Computed values

* nickel(II) stannate [R3̄], uniaxial strain ε = -2.25% along [112̄0]: B3LYP (remark: without LO-TO splitting) top zone-centre optical mode 635 cm⁻¹